Relaxed structures from a DFT study of Ga at the coincidence interface of Mo(110) with bcc Ta(110)

They can include metastable forms and reference structures, such as a clean host or a free molecule. Learned potentials proposed many of the starting structures, and made any amorphous part.

A periodic cell (GaMo54Ta32), relaxed in r2SCAN with the first 17 atoms held:
87
Lattice="8.1857 0 0 -2.7286 7.7175 0 -0.6268 1.2572 22.9193" pbc="T T T"
Ta 3.364 1.287 19.558
Ta 6.138 2.074 19.581
Ta 0.764 3.126 19.567
Ta 3.575 4.18 19.581
Ta -1.836 4.964 19.558
Ta 0.819 6.128 19.581
Ta 3.491 6.987 19.611
Ta -2.021 7.843 19.581
Mo 5.173 5.881 21.932
Mo 1.683 8.348 21.932
Mo 3.439 3.192 22.01
Mo 6.141 3.328 22.01
Mo -0.281 5.822 22.01
Mo 2.494 5.797 21.977
Mo -1.053 8.415 22.01
Mo 4.36 8.436 21.977
Mo 0.693 3.268 22.154
Mo 3.209 0.728 1.299
Mo 0.441 0.753 1.316
Mo 5.916 0.755 1.311
Mo 2.261 3.324 1.309
Mo 4.978 3.335 1.316
Mo -0.507 3.357 1.3
Mo -1.382 5.91 1.317
Mo 1.364 5.887 1.313
Mo 4.085 5.899 1.284
Mo 1.37 2.064 3.515
Mo 4.1 2.066 3.52
Mo 6.826 2.063 3.526
Mo 0.464 4.638 3.523
Mo 3.189 4.637 3.53
Mo 5.913 4.641 3.526
Mo -0.448 7.207 3.52
Mo 2.285 7.205 3.519
Mo 5.008 7.21 3.533
Mo 0.481 0.805 5.757
Mo 3.212 0.807 5.755
Mo 5.938 0.808 5.758
Mo -0.426 3.378 5.755
Mo 2.303 3.38 5.758
Mo 5.029 3.379 5.757
Mo -1.336 5.952 5.757
Mo 1.392 5.953 5.756
Mo 4.117 5.955 5.754
Mo 1.403 2.118 7.998
Mo 4.131 2.107 7.97
Mo 6.866 2.108 7.979
Mo 0.509 4.687 7.978
Mo 3.22 4.685 7.981
Mo 5.957 4.691 7.963
Mo -0.403 7.271 7.962
Mo 2.322 7.256 7.998
Mo 5.043 7.271 7.98
Mo 5.049 3.404 10.14
Mo -1.276 6.034 10.121
Mo 0.527 0.855 10.206
Mo 3.251 0.864 10.208
Mo 5.971 0.873 10.214
Mo -0.384 3.433 10.211
Mo 2.353 3.429 10.213
Mo 1.423 6.009 10.207
Mo 4.158 6.008 10.211
Ga 5.982 4.724 12.162
Ta 7.032 2.234 12.541
Ta 0.484 4.673 12.494
Ta 3.283 4.882 12.54
Ta 5.042 7.244 12.486
Ta 1.574 2.121 12.568
Ta 4.301 2.342 12.575
Ta -0.441 7.214 12.568
Ta 2.27 7.417 12.563
Ta 6.168 4.964 14.805
Ta 3.373 1.055 14.968
Ta 0.552 3.113 15.039
Ta 0.807 5.967 14.983
Ta 3.561 6.773 15.028
Ta -2.04 7.949 14.985
Ta 6.054 1.945 15.068
Ta 3.369 3.886 15.072
Ta 7.535 1.127 17.292
Ta 2.055 2.119 17.305
Ta 4.824 3.066 17.306
Ta -0.657 4.057 17.259
Ta 2.103 5.022 17.297
Ta 4.884 5.934 17.259
Ta -0.629 6.941 17.285
Ta 2.085 7.889 17.288

A periodic cell (GaMo54Ta32), relaxed in r2SCAN with the first 17 atoms held:
87
Lattice="8.1857 0 0 -2.7286 7.7175 0 -0.6268 1.2572 22.9193" pbc="T T T"
Ta 3.364 1.287 19.558
Ta 6.138 2.074 19.581
Ta 0.764 3.126 19.567
Ta 3.575 4.18 19.581
Ta -1.836 4.964 19.558
Ta 0.819 6.128 19.581
Ta 3.491 6.987 19.611
Ta -2.021 7.843 19.581
Mo 5.173 5.881 21.932
Mo 1.683 8.348 21.932
Mo 3.439 3.192 22.01
Mo 6.141 3.328 22.01
Mo -0.281 5.822 22.01
Mo 2.494 5.797 21.977
Mo -1.053 8.415 22.01
Mo 4.36 8.436 21.977
Mo 0.693 3.268 22.154
Mo 0.417 0.719 1.313
Mo 3.184 0.693 1.303
Mo 5.891 0.717 1.307
Mo -0.531 3.322 1.304
Mo 2.235 3.291 1.305
Mo 4.954 3.298 1.319
Mo -1.411 5.875 1.316
Mo 1.336 5.853 1.314
Mo 4.057 5.865 1.291
Mo 1.331 2.005 3.525
Mo 4.057 2.009 3.52
Mo 6.784 2.006 3.528
Mo 0.421 4.58 3.527
Mo 3.149 4.58 3.534
Mo 5.87 4.583 3.529
Mo -0.493 7.149 3.522
Mo 2.239 7.149 3.529
Mo 4.965 7.153 3.534
Mo 0.416 0.725 5.755
Mo 3.15 0.724 5.759
Mo 5.881 0.716 5.772
Mo -0.49 3.291 5.754
Mo 2.232 3.299 5.774
Mo 4.965 3.292 5.758
Mo -1.399 5.867 5.759
Mo 1.333 5.866 5.754
Mo 4.053 5.867 5.752
Mo 1.333 2.008 7.978
Mo 4.055 2.005 7.981
Mo 6.782 2.005 7.982
Mo 0.393 4.6 8.018
Mo 3.144 4.575 7.984
Mo 5.862 4.563 7.955
Mo 4.992 7.136 8.018
Mo -0.481 7.164 7.95
Mo 2.238 7.156 7.978
Mo 0.432 0.732 10.177
Mo 3.14 0.71 10.194
Mo 5.884 0.727 10.195
Mo -0.468 3.261 10.175
Mo 2.24 3.303 10.196
Mo 4.988 3.326 10.213
Ga -1.408 5.853 10.238
Mo 1.333 5.883 10.18
Mo 4.017 5.876 10.173
Ta 0.278 4.594 12.446
Ta 5.032 7.026 12.433
Ta 6.909 1.944 12.501
Ta 1.431 2.029 12.545
Ta 4.126 2.104 12.489
Mo 5.787 4.457 12.464
Ta 3.045 4.673 12.503
Ta 2.228 7.258 12.541
Ta -0.465 7.181 12.592
Ta -1.857 5.184 14.932
Ta 3.408 1.1 15.001
Ta 6.059 2.172 15.047
Ta 0.691 3.179 15.012
Ta 0.906 5.997 14.952
Ta 3.58 6.924 14.997
Ta -2.039 8.054 14.951
Ta 3.573 3.962 15.051
Ta 7.554 1.188 17.284
Ta 2.086 2.164 17.297
Ta 4.857 3.114 17.273
Ta -0.582 4.094 17.263
Ta 2.156 5.057 17.29
Ta 4.892 6.019 17.262
Ta -0.593 6.984 17.272
Ta 2.121 7.924 17.283

A periodic cell (GaMo54Ta32), relaxed in r2SCAN with the first 17 atoms held:
87
Lattice="8.1857 0 0 -2.7286 7.7175 0 -0.6268 1.2572 22.9193" pbc="T T T"
Ta 3.364 1.287 19.558
Ta 6.138 2.074 19.581
Ta 0.764 3.126 19.567
Ta 3.575 4.18 19.581
Ta -1.836 4.964 19.558
Ta 0.819 6.128 19.581
Ta 3.491 6.987 19.611
Ta -2.021 7.843 19.581
Mo 5.173 5.881 21.932
Mo 1.683 8.348 21.932
Mo 3.439 3.192 22.01
Mo 6.141 3.328 22.01
Mo -0.281 5.822 22.01
Mo 2.494 5.797 21.977
Mo -1.053 8.415 22.01
Mo 4.36 8.436 21.977
Mo 0.693 3.268 22.154
Mo 0.422 0.721 1.315
Mo 3.186 0.695 1.3
Mo 5.894 0.72 1.312
Mo -0.53 3.326 1.306
Mo 2.238 3.294 1.31
Mo 4.955 3.301 1.32
Mo -1.408 5.876 1.308
Mo 1.337 5.857 1.316
Mo 4.061 5.866 1.292
Mo 1.33 2.013 3.518
Mo 4.064 2.015 3.517
Mo 6.794 2.009 3.523
Mo 0.429 4.584 3.536
Mo 3.15 4.588 3.529
Mo 5.875 4.591 3.527
Mo -0.487 7.154 3.521
Mo 2.248 7.152 3.522
Mo 4.967 7.161 3.543
Mo 3.144 0.713 5.726
Mo 4.985 3.317 5.727
Mo 4.068 5.877 5.75
Mo 0.424 0.725 5.751
Mo 5.864 0.743 5.787
Mo -0.486 3.308 5.751
Mo 2.264 3.289 5.788
Mo -1.392 5.875 5.76
Mo 1.333 5.873 5.75
Mo 1.308 2.017 7.972
Ga 4.067 2.019 7.977
Mo 6.829 2.019 7.978
Mo 0.426 4.596 7.985
Mo 3.144 4.621 7.98
Mo 5.876 4.58 7.986
Mo 2.255 7.136 7.972
Mo -0.465 7.186 7.966
Mo 4.981 7.163 7.985
Mo 0.446 0.71 10.191
Mo 3.146 0.719 10.202
Mo 5.859 0.749 10.163
Mo -0.467 3.298 10.189
Mo 2.268 3.285 10.164
Mo 4.989 3.324 10.219
Mo -1.393 5.873 10.187
Mo 1.31 5.887 10.194
Mo 4.051 5.887 10.188
Mo 5.813 4.497 12.445
Ta 1.433 2.004 12.539
Ta 6.908 1.968 12.474
Ta 4.133 2.115 12.481
Ta 0.312 4.57 12.49
Ta 3.069 4.684 12.479
Ta 4.999 7.052 12.476
Ta 2.205 7.252 12.535
Ta -0.496 7.137 12.592
Ta -1.852 5.185 14.941
Ta 3.398 1.081 14.98
Ta 6.062 2.166 15.035
Ta 0.698 3.159 15.026
Ta 3.575 3.959 15.04
Ta 0.914 5.976 14.971
Ta 3.562 6.921 15.01
Ta -2.06 8.051 14.971
Ta 7.548 1.19 17.287
Ta 2.089 2.154 17.294
Ta 4.857 3.109 17.272
Ta -0.582 4.088 17.266
Ta 2.163 5.051 17.292
Ta 4.887 6.014 17.267
Ta -0.599 6.977 17.276
Ta 2.111 7.923 17.282

A periodic cell (GaMo54Ta32), relaxed in r2SCAN with the first 17 atoms held:
87
Lattice="8.1857 0 0 -2.7286 7.7175 0 -0.6268 1.2572 22.9193" pbc="T T T"
Ta 3.364 1.287 19.558
Ta 6.138 2.074 19.581
Ta 0.764 3.126 19.567
Ta 3.575 4.18 19.581
Ta -1.836 4.964 19.558
Ta 0.819 6.128 19.581
Ta 3.491 6.987 19.611
Ta -2.021 7.843 19.581
Mo 5.173 5.881 21.932
Mo 1.683 8.348 21.932
Mo 3.439 3.192 22.01
Mo 6.141 3.328 22.01
Mo -0.281 5.822 22.01
Mo 2.494 5.797 21.977
Mo -1.053 8.415 22.01
Mo 4.36 8.436 21.977
Mo 0.693 3.268 22.154
Mo 0.416 0.718 1.312
Mo 3.182 0.689 1.301
Mo 5.887 0.717 1.314
Mo -0.534 3.32 1.307
Mo 2.239 3.287 1.313
Mo 4.954 3.297 1.313
Mo 1.336 5.85 1.315
Mo -1.411 5.874 1.316
Mo 4.059 5.862 1.292
Mo 1.324 2.005 3.52
Mo 4.057 2.006 3.523
Mo 6.787 1.995 3.539
Mo 0.421 4.573 3.521
Mo 3.14 4.578 3.544
Mo 5.865 4.575 3.528
Mo -0.495 7.144 3.516
Mo 2.243 7.144 3.523
Mo 4.96 7.148 3.53
Mo 3.157 0.731 5.726
Mo -1.415 5.839 5.725
Mo 0.433 0.699 5.79
Mo 5.87 0.719 5.753
Mo -0.502 3.287 5.752
Mo 2.239 3.287 5.752
Mo 4.963 3.285 5.759
Mo 1.307 5.873 5.788
Mo 4.053 5.854 5.752
Mo 1.313 2.026 7.974
Mo 4.035 1.974 7.981
Mo 6.777 1.998 7.991
Mo 0.422 4.542 7.974
Mo 3.143 4.565 7.992
Mo 5.884 4.591 7.988
Ga -0.492 7.146 7.963
Mo 2.265 7.143 7.973
Mo 4.933 7.141 7.976
Mo 0.464 0.672 10.16
Mo 3.151 0.722 10.2
Mo 5.879 0.708 10.198
Mo -0.485 3.276 10.19
Mo 2.227 3.288 10.198
Mo 4.967 3.292 10.215
Mo -1.415 5.839 10.197
Mo 1.27 5.889 10.161
Mo 4.037 5.864 10.19
Ta 6.904 1.931 12.469
Ta 1.424 1.989 12.534
Ta 4.126 2.101 12.49
Mo 5.794 4.465 12.452
Ta 0.281 4.554 12.503
Ta 3.041 4.667 12.472
Ta 4.998 7.014 12.49
Ta 2.194 7.236 12.53
Ta -0.5 7.128 12.577
Ta -1.85 5.192 14.937
Ta 3.405 1.093 14.981
Ta 6.077 2.189 15.035
Ta 0.719 3.161 15.031
Ta 3.584 3.982 15.039
Ta 0.911 5.983 14.965
Ta 3.554 6.945 15.015
Ta -2.053 8.053 14.963
Ta 7.551 1.196 17.286
Ta 2.093 2.16 17.293
Ta 4.86 3.119 17.268
Ta -0.577 4.093 17.268
Ta 2.166 5.056 17.293
Ta 4.889 6.025 17.267
Ta -0.595 6.981 17.274
Ta 2.115 7.931 17.281

A periodic cell (GaMo54Ta32), relaxed in r2SCAN with the first 17 atoms held:
87
Lattice="8.1857 0 0 -2.7286 7.7175 0 -0.6268 1.2572 22.9193" pbc="T T T"
Ta 3.364 1.287 19.558
Ta 6.138 2.074 19.581
Ta 0.764 3.126 19.567
Ta 3.575 4.18 19.581
Ta -1.836 4.964 19.558
Ta 0.819 6.128 19.581
Ta 3.491 6.987 19.611
Ta -2.021 7.843 19.581
Mo 5.173 5.881 21.932
Mo 1.683 8.348 21.932
Mo 3.439 3.192 22.01
Mo 6.141 3.328 22.01
Mo -0.281 5.822 22.01
Mo 2.494 5.797 21.977
Mo -1.053 8.415 22.01
Mo 4.36 8.436 21.977
Mo 0.693 3.268 22.154
Mo 0.419 0.72 1.312
Mo 3.186 0.69 1.3
Mo 5.892 0.717 1.312
Mo -0.531 3.322 1.303
Mo 2.237 3.288 1.31
Mo 4.954 3.299 1.321
Mo -1.412 5.876 1.316
Mo 1.338 5.851 1.314
Mo 4.058 5.864 1.284
Mo 1.332 2.004 3.518
Mo 4.062 2.007 3.52
Mo 6.785 2.003 3.522
Mo 0.419 4.583 3.52
Mo 3.15 4.581 3.529
Mo 5.875 4.577 3.538
Mo -0.489 7.146 3.516
Mo 4.967 7.149 3.531
Mo 2.24 7.151 3.538
Mo 0.408 0.701 5.726
Mo 5.878 0.713 5.75
Mo 2.252 3.309 5.723
Mo 4.968 3.294 5.749
Mo 1.336 5.865 5.75
Mo 3.134 0.73 5.79
Mo -0.472 3.28 5.785
Mo -1.4 5.864 5.753
Mo 4.06 5.864 5.759
Ga 1.331 2.007 7.968
Mo 4.091 1.999 7.969
Mo 6.756 2.003 7.974
Mo 0.412 4.61 7.973
Mo 3.14 4.557 7.984
Mo 5.879 4.582 7.989
Mo -0.474 7.124 7.963
Mo 2.245 7.147 7.984
Mo 4.985 7.165 7.98
Mo 0.435 0.685 10.2
Mo 3.123 0.737 10.158
Mo 5.885 0.708 10.194
Mo -0.441 3.256 10.153
Mo 2.247 3.299 10.207
Mo 4.977 3.296 10.205
Mo -1.401 5.858 10.189
Mo 1.311 5.871 10.193
Mo 4.047 5.868 10.192
Mo 5.821 4.46 12.419
Ta 6.913 1.928 12.474
Ta 1.43 1.995 12.541
Ta 4.13 2.095 12.467
Ta 0.298 4.554 12.497
Ta 3.058 4.665 12.504
Ta 4.996 7.01 12.508
Ta 2.198 7.232 12.52
Ta -0.499 7.131 12.573
Ta -1.855 5.189 14.93
Ta 3.404 1.092 14.975
Ta 6.067 2.184 15.029
Ta 0.708 3.166 15.028
Ta 3.585 3.972 15.049
Ta 0.905 5.984 14.969
Ta 3.549 6.941 15.022
Ta -2.055 8.05 14.969
Ta 7.548 1.195 17.286
Ta 2.092 2.159 17.292
Ta 4.861 3.115 17.266
Ta -0.579 4.093 17.266
Ta 2.162 5.056 17.295
Ta 4.891 6.021 17.268
Ta -0.597 6.98 17.274
Ta 2.112 7.93 17.279

A periodic cell (GaMo54Ta32), relaxed in r2SCAN with the first 17 atoms held:
87
Lattice="8.1857 0 0 -2.7286 7.7175 0 -0.6268 1.2572 22.9193" pbc="T T T"
Ta 3.364 1.287 19.558
Ta 6.138 2.074 19.581
Ta 0.764 3.126 19.567
Ta 3.575 4.18 19.581
Ta -1.836 4.964 19.558
Ta 0.819 6.128 19.581
Ta 3.491 6.987 19.611
Ta -2.021 7.843 19.581
Mo 5.173 5.881 21.932
Mo 1.683 8.348 21.932
Mo 3.439 3.192 22.01
Mo 6.141 3.328 22.01
Mo -0.281 5.822 22.01
Mo 2.494 5.797 21.977
Mo -1.053 8.415 22.01
Mo 4.36 8.436 21.977
Mo 0.693 3.268 22.154
Mo 0.415 0.722 1.314
Mo 3.182 0.694 1.3
Mo 5.888 0.72 1.312
Mo -0.533 3.325 1.294
Mo 2.236 3.293 1.313
Mo 4.955 3.301 1.321
Mo -1.408 5.877 1.316
Mo 1.336 5.856 1.313
Mo 4.058 5.867 1.289
Mo 1.332 2.006 3.533
Mo 4.054 2.014 3.521
Mo 6.785 2.01 3.524
Mo 0.419 4.583 3.524
Mo 3.148 4.58 3.527
Mo 5.864 4.588 3.537
Mo -0.496 7.154 3.516
Mo 2.241 7.152 3.522
Mo 4.967 7.153 3.527
Mo 5.885 0.742 5.723
Mo 4.969 3.298 5.749
Mo 1.315 5.854 5.724
Mo 0.415 0.73 5.752
Mo 3.164 0.71 5.79
Mo -0.495 3.3 5.759
Mo 2.231 3.299 5.751
Mo -1.401 5.866 5.752
Mo 4.038 5.885 5.784
Mo 1.324 2.015 7.985
Mo 4.039 2.039 7.97
Mo 6.77 1.998 7.985
Mo 0.425 4.605 7.98
Mo 3.154 4.555 7.976
Mo 5.877 4.588 7.989
Mo -0.522 7.16 7.963
Ga 2.237 7.158 7.969
Mo 5 7.161 7.973
Mo 0.434 0.71 10.192
Mo 3.174 0.707 10.159
Mo 5.883 0.735 10.204
Mo -0.484 3.291 10.193
Mo 2.223 3.3 10.195
Mo 4.967 3.308 10.204
Mo -1.404 5.865 10.19
Mo 1.29 5.872 10.2
Mo 4.004 5.905 10.152
Mo 5.781 4.497 12.418
Ta 1.419 1.994 12.525
Ta 6.899 1.958 12.5
Ta 4.118 2.109 12.467
Ta 0.276 4.556 12.521
Ta 3.032 4.676 12.479
Ta 4.992 7.038 12.483
Ta 2.199 7.25 12.536
Ta -0.497 7.135 12.575
Ta -1.852 5.185 14.933
Ta 3.405 1.09 14.974
Ta 6.065 2.181 15.043
Ta 0.717 3.155 15.037
Ta 3.583 3.97 15.033
Ta 0.909 5.981 14.97
Ta 3.564 6.929 15.011
Ta -2.047 8.046 14.968
Ta 7.552 1.192 17.288
Ta 2.093 2.156 17.294
Ta 4.858 3.117 17.267
Ta -0.579 4.091 17.269
Ta 2.165 5.053 17.292
Ta 4.891 6.021 17.266
Ta -0.595 6.979 17.274
Ta 2.114 7.927 17.279

A slab (GaMo54Ta32), relaxed in r2SCAN with the first 17 atoms held:
87
Lattice="8.1857 0 0 -2.7286 7.7175 0 0 0 35.09" pbc="T T F"
Ta 0.708 0.125 13.314
Ta 3.364 1.287 13.292
Ta 6.138 2.074 13.314
Ta 0.764 3.126 13.301
Ta 3.575 4.18 13.314
Ta 6.35 4.964 13.292
Ta 0.819 6.128 13.314
Ta 3.491 6.987 13.344
Mo 4.412 0.63 15.666
Mo 1.676 0.697 15.743
Mo 7.089 0.718 15.71
Mo 3.439 3.192 15.743
Mo 6.141 3.328 15.743
Mo -0.281 5.822 15.743
Mo 2.494 5.797 15.71
Mo 5.173 5.881 15.666
Mo 0.693 3.268 15.888
Ga 6.218 5.051 4.748
Ta 4.867 0.218 6.472
Ta 7.588 1.2 6.487
Ta 2.138 2.153 6.477
Ta 4.861 3.112 6.453
Ta -0.454 3.984 6.528
Ta 2.129 5.045 6.49
Ta 4.707 6.126 6.527
Ta -0.592 6.98 6.453
Ta 0.768 0.22 8.701
Ta 3.487 1.194 8.685
Ta 6.212 2.146 8.706
Ta 3.503 4.085 8.704
Ta 6.232 5.044 8.692
Ta 0.773 6.027 8.709
Ta 0.792 3.103 8.762
Ta 3.469 6.997 8.75
Ta 4.838 0.244 11.009
Ta 7.58 1.183 11.012
Ta 2.132 2.155 11.028
Ta 4.871 3.127 11.014
Ta -0.593 4.083 11.019
Ta 2.134 5.061 11.021
Ta 4.881 6.001 11.005
Ta -0.603 6.968 11.013
Mo 3.429 7.119 17.941
Mo 2.557 1.948 17.95
Mo -0.21 1.975 17.964
Mo 5.262 1.973 17.96
Mo 1.61 4.548 17.96
Mo -1.162 4.577 17.954
Mo 4.326 4.554 17.969
Mo -2.039 7.132 17.963
Mo 0.708 7.108 17.964
Mo 1.608 0.687 20.173
Mo 4.341 0.686 20.177
Mo 7.066 0.691 20.184
Mo 0.7 3.261 20.172
Mo 3.429 3.264 20.173
Mo 6.156 3.26 20.176
Mo -0.208 5.836 20.174
Mo 2.518 5.834 20.184
Mo 5.241 5.837 20.179
Mo -0.212 1.973 22.412
Mo 2.519 1.974 22.41
Mo 5.245 1.976 22.41
Mo -1.121 4.548 22.41
Mo 1.61 4.55 22.412
Mo 4.339 4.548 22.41
Mo -2.029 7.118 22.411
Mo 0.698 7.122 22.41
Mo 3.427 7.12 22.41
Mo 1.61 0.689 24.651
Mo 4.338 0.688 24.652
Mo 7.067 0.691 24.653
Mo 0.699 3.261 24.653
Mo 3.428 3.26 24.651
Mo 6.156 3.262 24.651
Mo -0.212 5.834 24.652
Mo 2.517 5.832 24.652
Mo 5.246 5.834 24.653
Mo -0.21 1.975 26.769
Mo 2.521 1.972 26.772
Mo 5.246 1.975 26.773
Mo -1.125 4.55 26.773
Mo 1.608 4.546 26.769
Mo 4.337 4.547 26.773
Mo -2.03 7.12 26.774
Mo 0.698 7.12 26.773
Mo 3.428 7.119 26.773

A slab (GaMo54Ta32), relaxed in r2SCAN with the first 17 atoms held:
87
Lattice="8.1857 0 0 -2.7286 7.7175 0 0 0 35.09" pbc="T T F"
Ta 0.708 0.125 13.314
Ta 3.364 1.287 13.292
Ta 6.138 2.074 13.314
Ta 0.764 3.126 13.301
Ta 3.575 4.18 13.314
Ta 6.35 4.964 13.292
Ta 0.819 6.128 13.314
Ta 3.491 6.987 13.344
Mo 4.412 0.63 15.666
Mo 1.676 0.697 15.743
Mo 7.089 0.718 15.71
Mo 3.439 3.192 15.743
Mo 6.141 3.328 15.743
Mo -0.281 5.822 15.743
Mo 2.494 5.797 15.71
Mo 5.173 5.881 15.666
Mo 0.693 3.268 15.888
Ta 4.872 0.216 6.508
Ta 7.597 1.196 6.508
Ta 2.142 2.146 6.511
Ta 4.863 3.118 6.508
Ta -0.601 4.088 6.507
Ta 2.131 5.037 6.51
Ta 4.854 6.018 6.505
Ta -0.596 6.977 6.507
Ta 0.763 0.217 8.708
Ta 3.491 1.193 8.711
Ta 6.223 2.144 8.707
Ta 0.77 3.117 8.717
Ta 3.502 4.091 8.711
Ta 6.234 5.042 8.707
Ta 0.777 6.018 8.709
Ta 3.499 6.976 8.706
Ta 4.85 0.234 11.01
Ta 7.582 1.182 11.013
Ta 2.122 2.161 11.03
Ta 4.867 3.119 11.015
Ta -0.584 4.075 11.018
Ta 2.136 5.059 11.021
Ta 4.873 6.006 11.006
Ta -0.598 6.973 11.014
Mo 2.558 1.949 17.948
Mo 3.432 7.121 17.941
Mo -0.208 1.977 17.966
Mo 5.263 1.975 17.962
Mo 1.61 4.548 17.962
Mo -1.162 4.579 17.954
Mo 4.327 4.555 17.968
Mo -2.037 7.134 17.964
Mo 0.71 7.109 17.966
Mo 1.609 0.687 20.173
Mo 4.342 0.689 20.175
Mo 7.068 0.692 20.185
Mo 0.703 3.262 20.171
Mo 3.432 3.268 20.173
Mo 6.157 3.263 20.177
Mo -0.207 5.838 20.175
Mo 2.521 5.837 20.184
Mo 5.243 5.84 20.181
Mo -0.211 1.976 22.411
Mo 2.522 1.978 22.412
Mo 5.25 1.98 22.409
Mo -1.117 4.552 22.411
Mo 1.612 4.555 22.41
Mo 4.342 4.553 22.409
Mo -2.027 7.121 22.41
Mo 0.701 7.124 22.409
Mo 3.43 7.124 22.411
Mo 1.619 0.701 24.642
Mo 7.07 0.703 24.645
Mo 3.425 3.256 24.642
Mo 6.158 3.258 24.643
Mo -0.201 5.842 24.644
Mo 2.512 5.832 24.644
Mo 4.354 0.683 24.658
Mo 0.689 3.275 24.659
Mo 5.248 5.839 24.653
Mo -0.222 1.995 26.777
Mo 2.524 1.977 26.753
Mo 5.264 1.966 26.782
Mo 4.308 4.501 26.776
Mo -1.138 4.57 26.839
Mo 1.595 4.562 26.779
Mo 0.718 7.114 26.783
Mo 3.448 7.11 26.841
Mo -1.994 7.175 26.777
Ga 5.243 5.842 28.727

A slab (GaMo54Ta32), relaxed in r2SCAN with the first 17 atoms held:
87
Lattice="8.1857 0 0 -2.7286 7.7175 0 0 0 35.09" pbc="T T F"
Ta 0.708 0.125 13.314
Ta 3.364 1.287 13.292
Ta 6.138 2.074 13.314
Ta 0.764 3.126 13.301
Ta 3.575 4.18 13.314
Ta 6.35 4.964 13.292
Ta 0.819 6.128 13.314
Ta 3.491 6.987 13.344
Mo 4.412 0.63 15.666
Mo 1.676 0.697 15.743
Mo 7.089 0.718 15.71
Mo 3.439 3.192 15.743
Mo 6.141 3.328 15.743
Mo -0.281 5.822 15.743
Mo 2.494 5.797 15.71
Mo 5.173 5.881 15.666
Mo 0.693 3.268 15.888
Ta 4.871 0.215 6.508
Ta 7.597 1.195 6.509
Ta 2.141 2.145 6.512
Ta 4.862 3.117 6.508
Ta -0.602 4.087 6.508
Ta 2.13 5.036 6.511
Ta 4.853 6.017 6.506
Ta -0.597 6.976 6.507
Ta 0.762 0.216 8.708
Ta 3.49 1.192 8.712
Ta 6.222 2.143 8.707
Ta 0.769 3.117 8.717
Ta 3.502 4.09 8.711
Ta 6.234 5.041 8.707
Ta 0.777 6.018 8.71
Ta 3.498 6.975 8.706
Ta 4.85 0.234 11.009
Ta 7.581 1.182 11.013
Ta 2.122 2.16 11.031
Ta 4.867 3.118 11.015
Ta -0.584 4.075 11.019
Ta 2.136 5.059 11.021
Ta 4.873 6.005 11.005
Ta -0.598 6.972 11.014
Mo 2.557 1.946 17.949
Mo 3.43 7.118 17.947
Mo -0.208 1.973 17.957
Mo 5.263 1.972 17.961
Mo 1.608 4.544 17.96
Mo -1.165 4.574 17.959
Mo 4.322 4.554 17.966
Mo -2.04 7.13 17.966
Mo 0.707 7.106 17.966
Mo 1.601 0.681 20.169
Mo 4.334 0.685 20.185
Mo 7.063 0.69 20.186
Mo 0.7 3.258 20.176
Mo 3.434 3.264 20.171
Mo 6.154 3.256 20.166
Mo -0.209 5.834 20.175
Mo 2.519 5.832 20.183
Mo 5.242 5.832 20.185
Mo -0.215 1.971 22.419
Mo 2.513 1.97 22.429
Mo 5.253 1.97 22.409
Mo -1.123 4.543 22.412
Mo 1.605 4.547 22.399
Mo 4.33 4.54 22.411
Mo -2.03 7.121 22.399
Mo 0.7 7.113 22.392
Mo 3.429 7.114 22.406
Mo 1.652 0.687 24.632
Mo 4.372 0.691 24.625
Mo 3.414 3.245 24.62
Mo 0.677 3.267 24.649
Mo -0.217 5.818 24.617
Mo 5.242 5.836 24.623
Mo 7.081 0.692 24.652
Mo 6.147 3.245 24.652
Mo 2.482 5.834 24.663
Mo 2.498 2.014 26.7
Mo 5.23 1.908 26.802
Mo -0.264 1.984 26.783
Mo 1.592 4.541 26.76
Mo 4.355 4.539 26.8
Mo -2.009 7.145 26.788
Mo -1.11 4.571 26.856
Mo 3.451 7.06 26.893
Ga 0.717 7.154 26.987
Mo 5.162 5.91 28.571
